Simulation summary

With r²SCAN on HSE06 geometries, we obtain for a nearest-neighbor N_i–Zr_Al pair in AlN (charge +1, spin 1/2, about C1 symmetry, nucleus: N with 4 Al at 1.86 to 1.91 Å, 2.79 Å from the atom with the most spin) (remark: in a test radical the isotropic part was over 25% off the all-electron value) a ¹⁴N Fermi contact hyperfine constant of 7.41 MHz and a dipolar hyperfine coupling T of ¹⁴N (A∥ = A_iso + 2T) of 1.97 MHz.